First-principles data

hybrid DFT (HSE06) predicts that Sc substituting for Zr in Hf3Zr3FeBi2 (space group P31m) (1 in 9) has a density of states within about 0.4 eV of the Fermi level of 0.450 states/eV per atom. DFT-PBEsol gives ordered Ba<sub>3</sub>Al<sub>0.5</sub>Ga<sub>1.5</sub>GeSi (space group P1) a volume of 30.2 Å³/atom. hybrid DFT (HSE06) predicts that the (101) surface of Sc5IrPt4 (space group P4/mmm) (12.8 Å film) (remark: doubtful) has a density of states within about 0.2 eV of the Fermi level of 0.372 states/eV per atom. MS-B86bl gives an ultrathin sheet of Mo₂ReSe₆ (space group Cm, monoclinic) (1L) (remark: doubtful: it includes the strain energy of another functional's geometry) a formation energy of -0.42 eV/atom. DFT (r2SCAN) predicts that ordered Sr<sub>0.5</sub>Ca<sub>0.5</sub>SeS (space group Pnc2) has a mean electron effective mass of 0.48 m_e. hybrid DFT (HSE06) predicts that CsC (space group Pnma) (remark: doubtful: the cell isn't fully relaxed) has a formation energy of 0.29 eV/atom. hybrid DFT (HSE06) gives ordered Cs<sub>2</sub>MgPbAs<sub>0.5</sub>P<sub>1.5</sub> (space group Fmm2) (remark: doubtful: it includes the strain energy of another functional's geometry) a formation energy of -0.35 eV/atom. hybrid DFT (HSE06) gives Co<sub>2</sub>CuAgAl<sub>4</sub> (space group C222) a volume of 12.9 Å³/atom.